Computed values

Compound; System; Method; Remark; Ea(from adsorbed state, 250 °C) in the Arrhenius rate law [eV]; log k (base 10, k in s⁻¹) for the surface reaction from the adsorbed state at 250 °C; log kb (base 10, backward reaction, s⁻¹) at 250 °C; log10 of the reaction probability at 250 °C
non-crystalline HfO2 with an areal fluorine density of 6.7 atoms nm⁻²; reaction F* + SiMe3(NMe2) → NMe2* + SiMe3F (SiMe3(NMe2) = (dimethylamino)trimethylsilane), at a gas pressure of 10 Pa, in a 1.19 nm² simulation cell; transition-state theory on HSE06-D3(BJ)//r²SCAN+rVV10; "r2SCAN+rVV10 missed its lab check on sticking probabilities; one patch of a glass that a learned potential made; the slab has a lower form"; 1.75; -4.0; 5.3; -8.7